[DFT-PBEsol] MgNb2S4 (space group Imm2), pressure: 4 GPa: arithmetic mean of the Voigt and Reuss shear moduli = 33.02 GPa, Hill-averaged Young's modulus = 90.17 GPa, Poisson's ratio (Hill) = 0.365, polycrystalline longitudinal sound velocity = 5.799 km s⁻¹, transverse acoustic velocity vT in polycrystalline form = 2.671 km s⁻¹
[PET-OMAD-S (machine-learned potential)] HfNbCPb (space group P-3m1): arithmetic mean of the Voigt and Reuss shear moduli = 67.65 GPa, Hill-averaged Young's modulus = 173.2 GPa, C11 = 227.9 GPa, C12 = 76.95 GPa, C13 = 92.69 GPa, C33 = 201.8 GPa
[DFT (r2SCAN)] La2Pd6In (space group P-3m1): arithmetic mean of the Voigt and Reuss shear moduli = 31.35 GPa, Hill-averaged Young's modulus = 85.45 GPa, C11 = 171.8 GPa, C12 = 78.88 GPa, C13 = 79.12 GPa, C33 = 127.6 GPa
[MACE-MPA-0 (machine-learned potential)] CaZrO3 (space group P4/mbm): arithmetic mean of the Voigt and Reuss shear moduli = 83.35 GPa, Hill-averaged Young's modulus = 211.6 GPa, C11 = 215.2 GPa, C12 = 109.7 GPa, C13 = 94.07 GPa, C33 = 379.8 GPa [experiment: CaZrO3 (Pnma): Young's modulus = 180 GPa (ceramic)]
[SevenNet-0 (machine-learned potential)] F8Li2YYb (space group I-4): arithmetic mean of the Voigt and Reuss shear moduli = 24.95 GPa, Hill-averaged Young's modulus = 67.62 GPa, C11 = 111.0 GPa, C12 = 59.93 GPa, C13 = 61.53 GPa, C33 = 111.3 GPa
[DFT-PBEsol] AgO2Rb5Te (space group P4/mmm), in the unit cell of Cs5AgO2Te: arithmetic mean of the Voigt and Reuss shear moduli = 7.13 GPa, Hill-averaged Young's modulus = 17.63 GPa, C11 = 20.19 GPa, C12 = 3.52 GPa, C13 = 6.93 GPa
[PET-OMat-S (machine-learned potential)] Hg3Mg2SSe4 (space group R3m): arithmetic mean of the Voigt and Reuss shear moduli = 15.18 GPa, Hill-averaged Young's modulus = 40.79 GPa, C11 = 68.66 GPa, C12 = 33.29 GPa, C13 = 28.62 GPa, C33 = 72.36 GPa
[MACE-MPA-0 (machine-learned potential)] AlOTi2 (space group P6_3/mmc): arithmetic mean of the Voigt and Reuss shear moduli = 85.43 GPa, Hill-averaged Young's modulus = 219.0 GPa, C11 = 244.6 GPa, C12 = 103.4 GPa, C13 = 129.9 GPa, C33 = 307.9 GPa
[hybrid DFT (HSE06)] BiO4Yb (space group I4_1/amd) (remark: doubtful: the cell is unstable against strain in DFT): arithmetic mean of the Voigt and Reuss shear moduli = 29.86 GPa, Hill-averaged Young's modulus = 83.22 GPa, C11 = 209.9 GPa, C12 = 58.29 GPa, C13 = 92.83 GPa, C33 = 295.9 GPa
[PET-OMat-S (machine-learned potential)] AuK2LiTe2 (space group C2/m): arithmetic mean of the Voigt and Reuss shear moduli = 5.75 GPa, Hill-averaged Young's modulus = 14.80 GPa, Poisson's ratio (Hill) = 0.287, polycrystalline longitudinal sound velocity = 2.237 km s⁻¹, transverse acoustic velocity vT in polycrystalline form = 1.222 km s⁻¹, Debye temperature (elastic) = 120.1 K
[SevenNet-0 (machine-learned potential)] AlLu2O6Y (space group R-3): arithmetic mean of the Voigt and Reuss shear moduli = 71.40 GPa, Hill-averaged Young's modulus = 181.5 GPa, C11 = 313.5 GPa, C12 = 122.0 GPa, C13 = 47.33 GPa, C33 = 190.9 GPa
[PET-OMAD-S (machine-learned potential)] C2NbSi (space group P6_3mc): arithmetic mean of the Voigt and Reuss shear moduli = 77.75 GPa, Hill-averaged Young's modulus = 205.6 GPa, C11 = 326.0 GPa, C12 = 100.1 GPa, C13 = 137.6 GPa, C33 = 334.7 GPa
[PET-OMAD-S (machine-learned potential)] Ga2Ti3 (space group P4/mbm): arithmetic mean of the Voigt and Reuss shear moduli = 73.09 GPa, Hill-averaged Young's modulus = 182.0 GPa, C11 = 217.6 GPa, C12 = 59.50 GPa, C13 = 92.86 GPa, C33 = 149.8 GPa
[GFN1-xTB (tight binding)] YTi3N4 (space group P63/mmc): arithmetic mean of the Voigt and Reuss shear moduli = 92.92 GPa, Hill-averaged Young's modulus = 233.9 GPa, C11 = 333.5 GPa, C12 = 141.8 GPa, C13 = 76.72 GPa, C33 = 235.8 GPa
[DFT-PBEsol] Ba2O6UZn (space group Fm-3m): arithmetic mean of the Voigt and Reuss shear moduli = 49.09 GPa, Hill-averaged Young's modulus = 129.8 GPa, C11 = 174.6 GPa, C12 = 95.74 GPa, C44 = 56.83 GPa
[PET-OMat-S (machine-learned potential)] Ba4Sb5Sn2 (space group P2/m): arithmetic mean of the Voigt and Reuss shear moduli = 13.03 GPa, Hill-averaged Young's modulus = 34.42 GPa, Poisson's ratio (Hill) = 0.320, polycrystalline longitudinal sound velocity = 2.930 km s⁻¹, transverse acoustic velocity vT in polycrystalline form = 1.507 km s⁻¹, Debye temperature (elastic) = 151.2 K
[DFT (r2SCAN)] AlHg2La (space group Fm-3m): arithmetic mean of the Voigt and Reuss shear moduli = 2.84 GPa, Hill-averaged Young's modulus = 8.41 GPa, C11 = 76.74 GPa, C12 = 58.50 GPa, C44 = 0.95 GPa, Poisson's ratio (Hill) = 0.478
[PET-OMAD-S (machine-learned potential)] CdHg3S4 (space group Amm2): arithmetic mean of the Voigt and Reuss shear moduli = 14.98 GPa, Hill-averaged Young's modulus = 41.43 GPa, Poisson's ratio (Hill) = 0.383, polycrystalline longitudinal sound velocity = 3.369 km s⁻¹, transverse acoustic velocity vT in polycrystalline form = 1.469 km s⁻¹, Debye temperature (elastic) = 168.5 K
[PET-OMat-S (machine-learned potential)] AuIn3Pd12 (space group P4/mmm): arithmetic mean of the Voigt and Reuss shear moduli = 33.99 GPa, Hill-averaged Young's modulus = 94.53 GPa, C11 = 163.1 GPa, C12 = 133.8 GPa, C13 = 134.9 GPa, C33 = 162.3 GPa
[PET-MAD-S 1.6 (machine-learned potential)] TiNbMo14 (space group Cmmm): arithmetic mean of the Voigt and Reuss shear moduli = 91.63 GPa, Hill-averaged Young's modulus = 232.6 GPa, Poisson's ratio (Hill) = 0.269, polycrystalline longitudinal sound velocity = 5.471 km s⁻¹, transverse acoustic velocity vT in polycrystalline form = 3.074 km s⁻¹, Debye temperature (elastic) = 405.1 K
[rVV10] C6H5FN2 (space group P-1): arithmetic mean of the Voigt and Reuss shear moduli = 5.45 GPa, Hill-averaged Young's modulus = 14.47 GPa, Poisson's ratio (Hill) = 0.327
[MACE-MPA-0 (machine-learned potential)] Pd5Sn2 (space group P4/mmm): arithmetic mean of the Voigt and Reuss shear moduli = 40.65 GPa, Hill-averaged Young's modulus = 109.8 GPa, C11 = 158.9 GPa, C12 = 94.64 GPa, C13 = 111.8 GPa, C33 = 151.0 GPa
[PET-OMAD-S+D3(BJ) (machine-learned potential)] Al5As2PSb2 (space group I-4m2), in the unit cell of Ga5PAs2Sb2: arithmetic mean of the Voigt and Reuss shear moduli = 31.12 GPa, Hill-averaged Young's modulus = 81.64 GPa, C11 = 118.6 GPa, C12 = 38.46 GPa, C13 = 60.03 GPa, C33 = 96.43 GPa
[MACE-MPA-0 (machine-learned potential)] Sr2Ni3O5 (space group Immm): arithmetic mean of the Voigt and Reuss shear moduli = 56.70 GPa, Hill-averaged Young's modulus = 141.3 GPa, Poisson's ratio (Hill) = 0.246, polycrystalline longitudinal sound velocity = 5.501 km s⁻¹, transverse acoustic velocity vT in polycrystalline form = 3.192 km s⁻¹, Debye temperature (elastic) = 450.0 K
[PET-OMat-S (machine-learned potential)] Co2Pt7 (space group Fmmm): arithmetic mean of the Voigt and Reuss shear moduli = 79.78 GPa, Hill-averaged Young's modulus = 213.0 GPa, Poisson's ratio (Hill) = 0.335, polycrystalline longitudinal sound velocity = 4.157 km s⁻¹, transverse acoustic velocity vT in polycrystalline form = 2.072 km s⁻¹, Debye temperature (elastic) = 282.4 K
[PET-OMat-S (machine-learned potential)] Cl6LuNa3 (space group R3): arithmetic mean of the Voigt and Reuss shear moduli = 8.68 GPa, Hill-averaged Young's modulus = 22.88 GPa, C11 = 33.14 GPa, C12 = 16.38 GPa, C13 = 14.95 GPa, C33 = 30.65 GPa
[DFT (r2SCAN)] MgO6Sc2Si (space group R-3): arithmetic mean of the Voigt and Reuss shear moduli = 98.34 GPa, Hill-averaged Young's modulus = 244.4 GPa, C11 = 354.2 GPa, C12 = 135.3 GPa, C13 = 53.01 GPa
[EAM (force field)] Co5Al7 (space group Amm2): arithmetic mean of the Voigt and Reuss shear moduli = 40.10 GPa, Hill-averaged Young's modulus = 104.8 GPa, Poisson's ratio (Hill) = 0.307, polycrystalline longitudinal sound velocity = 5.529 km s⁻¹, transverse acoustic velocity vT in polycrystalline form = 2.920 km s⁻¹, Debye temperature (elastic) = 401.1 K
[PET-OMat-S (machine-learned potential)] O2V (space group Fm-3m), in the unit cell of WO2: arithmetic mean of the Voigt and Reuss shear moduli = 57.04 GPa, Hill-averaged Young's modulus = 146.7 GPa, C11 = 350.2 GPa, C12 = -3.55 GPa, C44 = 20.16 GPa, Poisson's ratio (Hill) = 0.286
[MACE-MPA-0 (machine-learned potential)] FeGe2Sc2Sn4 (space group I4/mmm): arithmetic mean of the Voigt and Reuss shear moduli = 7.21 GPa, Hill-averaged Young's modulus = 20.86 GPa, C11 = 79.61 GPa, C12 = 47.85 GPa, C13 = 56.98 GPa, C33 = 135.1 GPa
[rev-vdW-DF2] Hf2PtS6 (space group P-3m1): arithmetic mean of the Voigt and Reuss shear moduli = 29.84 GPa, Hill-averaged Young's modulus = 72.44 GPa, C11 = 156.8 GPa, C12 = 35.12 GPa, C13 = 12.95 GPa
[PET-OMAD-S (machine-learned potential)] MgSeTe2Zn2 (space group P3m1): arithmetic mean of the Voigt and Reuss shear moduli = 18.77 GPa, Hill-averaged Young's modulus = 49.58 GPa, C11 = 73.63 GPa, C12 = 32.50 GPa, C13 = 28.96 GPa, C33 = 88.36 GPa